Simulation summary

Ne–Nb pair (neutral atoms, isolated), lowest electronic state found, head-on collision, by centre-of-mass energy by scalar-relativistic PBE0 (remark: not checked against measurements) => turning-point distance for a collision energy of 1000 eV 0.4704 angstrom, turning-point distance for a collision energy of 3000 eV 0.3072 angstrom
an isolated pair of neutral S and Nb atoms, lowest electronic state found, head-on collision, by centre-of-mass energy by scalar-relativistic Hartree-Fock (remark: not checked against measurements) => turning-point distance for a collision energy of 1000 eV 0.536 angstrom, turning-point distance for a collision energy of 3000 eV 0.3642 angstrom
Mg–V pair (neutral atoms, isolated), lowest electronic state found, head-on collision, by centre-of-mass energy by scalar-relativistic ωB97M-V (remark: not checked against measurements) => turning-point distance for a collision energy of 1 eV 2.122 angstrom, turning-point distance for a collision energy of 3 eV 1.850 angstrom, turning-point distance for a collision energy of 10 eV 1.482 angstrom, turning-point distance for a collision energy of 30 eV 1.184 angstrom, turning-point distance for a collision energy of 100 eV 0.900 angstrom, turning-point distance for a collision energy of 300 eV 0.630 angstrom
Mg–Hg pair (neutral atoms, isolated), lowest electronic state found, head-on collision, by centre-of-mass energy by scalar-relativistic LDA (remark: not checked against measurements) => turning-point distance for a collision energy of 1000 eV 0.559 angstrom, turning-point distance for a collision energy of 3000 eV 0.3872 angstrom
Te–Hf pair (neutral atoms, isolated), lowest electronic state found, head-on collision, by centre-of-mass energy by scalar-relativistic r2SCAN (remark: not checked against measurements; lacks spin-orbit coupling, which matters here) => turning-point distance for a collision energy of 1 eV 1.976 angstrom, turning-point distance for a collision energy of 3 eV 1.914 angstrom, turning-point distance for a collision energy of 10 eV 1.768 angstrom, turning-point distance for a collision energy of 30 eV 1.550 angstrom, turning-point distance for a collision energy of 100 eV 1.254 angstrom
an isolated pair of neutral Ni and Ga atoms, lowest electronic state found, head-on collision, by centre-of-mass energy by scalar-relativistic CCSD(T) (remark: not checked against measurements) => turning-point distance for a collision energy of 1 eV 1.701 angstrom, turning-point distance for a collision energy of 3 eV 1.602 angstrom, turning-point distance for a collision energy of 10 eV 1.427 angstrom, turning-point distance for a collision energy of 30 eV 1.226 angstrom, turning-point distance for a collision energy of 100 eV 0.989 angstrom, turning-point distance for a collision energy of 300 eV 0.772 angstrom
Mg–I pair (neutral atoms, isolated), lowest electronic state found, head-on collision, by centre-of-mass energy by scalar-relativistic Hartree-Fock (remark: not checked against measurements) => turning-point distance for a collision energy of 1000 eV 0.537 angstrom, turning-point distance for a collision energy of 3000 eV 0.3595 angstrom
Be–Ru pair (neutral atoms, isolated), lowest electronic state found, head-on collision, by centre-of-mass energy by scalar-relativistic ωB97M-V (remark: not checked against measurements) => turning-point distance for a collision energy of 1 eV 1.467 angstrom, turning-point distance for a collision energy of 3 eV 1.377 angstrom, turning-point distance for a collision energy of 10 eV 1.200 angstrom, turning-point distance for a collision energy of 30 eV 0.985 angstrom, turning-point distance for a collision energy of 100 eV 0.751 angstrom, turning-point distance for a collision energy of 300 eV 0.542 angstrom
Cr–Pd pair (neutral atoms, isolated), lowest electronic state found, head-on collision, by centre-of-mass energy by scalar-relativistic LDA (remark: not checked against measurements) => turning-point distance for a collision energy of 1 eV 1.688 angstrom, turning-point distance for a collision energy of 3 eV 1.613 angstrom, turning-point distance for a collision energy of 10 eV 1.460 angstrom, turning-point distance for a collision energy of 30 eV 1.259 angstrom, turning-point distance for a collision energy of 100 eV 1.022 angstrom, turning-point distance for a collision energy of 300 eV 0.806 angstrom
B–Bi pair (neutral atoms, isolated), lowest electronic state found, head-on collision, by centre-of-mass energy by scalar-relativistic r2SCAN (remark: not checked against measurements; lacks spin-orbit coupling, which matters here) => turning-point distance for a collision energy of 1 eV 1.646 angstrom, turning-point distance for a collision energy of 3 eV 1.551 angstrom, turning-point distance for a collision energy of 10 eV 1.374 angstrom, turning-point distance for a collision energy of 30 eV 1.150 angstrom, turning-point distance for a collision energy of 100 eV 0.881 angstrom
S–Sc pair (neutral atoms, isolated), lowest electronic state found, head-on collision, by centre-of-mass energy by scalar-relativistic PBE0 (remark: not checked against measurements) => turning-point distance for a collision energy of 1 eV 1.616 angstrom, turning-point distance for a collision energy of 3 eV 1.559 angstrom, turning-point distance for a collision energy of 10 eV 1.423 angstrom, turning-point distance for a collision energy of 30 eV 1.206 angstrom, turning-point distance for a collision energy of 100 eV 0.938 angstrom, turning-point distance for a collision energy of 300 eV 0.700 angstrom
H–W pair (neutral atoms, isolated), lowest electronic state found, head-on collision, by centre-of-mass energy by scalar-relativistic MP2 (remark: not checked against measurements; lacks spin-orbit coupling, which matters here) => turning-point distance for a collision energy of 1 eV 1.196 angstrom, turning-point distance for a collision energy of 3 eV 1.118 angstrom, turning-point distance for a collision energy of 10 eV 0.960 angstrom, turning-point distance for a collision energy of 30 eV 0.763 angstrom, turning-point distance for a collision energy of 100 eV 0.543 angstrom
Sr–Nb pair (neutral atoms, isolated), lowest electronic state found, head-on collision, by centre-of-mass energy by scalar-relativistic CCSD(T) (remark: not checked against measurements) => turning-point distance for a collision energy of 3 eV 1.985 angstrom, turning-point distance for a collision energy of 10 eV 1.717 angstrom, turning-point distance for a collision energy of 30 eV 1.461 angstrom, turning-point distance for a collision energy of 100 eV 1.169 angstrom, turning-point distance for a collision energy of 300 eV 0.911 angstrom, turning-point distance for a collision energy of 1000 eV 0.648 angstrom
Ne–Ag pair (neutral atoms, isolated), lowest electronic state found, head-on collision, by centre-of-mass energy by scalar-relativistic CCSD(T) (remark: not checked against measurements) => turning-point distance for a collision energy of 1000 eV 0.4887 angstrom, turning-point distance for a collision energy of 3000 eV 0.3205 angstrom
Ge–Rh pair (neutral atoms, isolated), lowest electronic state found, head-on collision, by centre-of-mass energy by scalar-relativistic CCSD(T) (remark: not checked against measurements) => turning-point distance for a collision energy of 1 eV 1.690 angstrom, turning-point distance for a collision energy of 3 eV 1.634 angstrom, turning-point distance for a collision energy of 10 eV 1.506 angstrom, turning-point distance for a collision energy of 30 eV 1.329 angstrom, turning-point distance for a collision energy of 100 eV 1.095 angstrom
S–Ca pair (neutral atoms, isolated), lowest electronic state found, head-on collision, by centre-of-mass energy by scalar-relativistic r2SCAN (remark: not checked against measurements) => turning-point distance for a collision energy of 1000 eV 0.4492 angstrom, turning-point distance for a collision energy of 3000 eV 0.2908 angstrom
O–Ta pair (neutral atoms, isolated), lowest electronic state found, head-on collision, by centre-of-mass energy by scalar-relativistic MP2 (remark: not checked against measurements; lacks spin-orbit coupling, which matters here) => turning-point distance for a collision energy of 1 eV 1.280 angstrom, turning-point distance for a collision energy of 3 eV 1.253 angstrom, turning-point distance for a collision energy of 10 eV 1.179 angstrom, turning-point distance for a collision energy of 30 eV 1.051 angstrom, turning-point distance for a collision energy of 100 eV 0.858 angstrom
P–Fe pair (neutral atoms, isolated), lowest electronic state found, head-on collision, by centre-of-mass energy by scalar-relativistic MP2 (remark: not checked against measurements; far from CCSD(T), as second order isn't enough) => turning-point distance for a collision energy of 10 eV 1.316 angstrom, turning-point distance for a collision energy of 30 eV 1.109 angstrom
an isolated pair of neutral C and Zr atoms, lowest electronic state found, head-on collision, by centre-of-mass energy by scalar-relativistic ωB97M-V (remark: not checked against measurements) => turning-point distance for a collision energy of 1 eV 1.319 angstrom, turning-point distance for a collision energy of 3 eV 1.276 angstrom, turning-point distance for a collision energy of 10 eV 1.173 angstrom, turning-point distance for a collision energy of 30 eV 1.023 angstrom, turning-point distance for a collision energy of 100 eV 0.813 angstrom, turning-point distance for a collision energy of 300 eV 0.604 angstrom
V–Co pair (neutral atoms, isolated), lowest electronic state found, head-on collision, by centre-of-mass energy by scalar-relativistic PBE0 (remark: not checked against measurements) => turning-point distance for a collision energy of 1000 eV 0.510 angstrom, turning-point distance for a collision energy of 3000 eV 0.3495 angstrom
an isolated pair of neutral Ar and Ag atoms, lowest electronic state found, head-on collision, by centre-of-mass energy by scalar-relativistic Hartree-Fock (remark: not checked against measurements) => turning-point distance for a collision energy of 1000 eV 0.578 angstrom, turning-point distance for a collision energy of 3000 eV 0.3927 angstrom
Ga–Sn pair (neutral atoms, isolated), lowest electronic state found, head-on collision, by centre-of-mass energy by scalar-relativistic r2SCAN (remark: not checked against measurements) => turning-point distance for a collision energy of 1000 eV 0.639 angstrom, turning-point distance for a collision energy of 3000 eV 0.459 angstrom
an isolated pair of neutral Fe and As atoms, lowest electronic state found, head-on collision, by centre-of-mass energy by scalar-relativistic Hartree-Fock (remark: not checked against measurements) => turning-point distance for a collision energy of 3000 eV 0.3868 angstrom
He–Co pair (neutral atoms, isolated), lowest electronic state found, head-on collision, by centre-of-mass energy by scalar-relativistic LDA (remark: not checked against measurements) => turning-point distance for a collision energy of 1 eV 1.284 angstrom, turning-point distance for a collision energy of 3 eV 1.122 angstrom, turning-point distance for a collision energy of 10 eV 0.933 angstrom, turning-point distance for a collision energy of 30 eV 0.742 angstrom, turning-point distance for a collision energy of 100 eV 0.526 angstrom, turning-point distance for a collision energy of 300 eV 0.3616 angstrom